{"compound": "pyrochlore-type lanthanum zirconate", "system": "Au_Zr center, 1 in every 8 substituted", "method": "r2SCAN", "net μ_spin per cell [Bohr magnetons]": 1, "maximum site-projected spin moment [Bohr magnetons]": 0.362}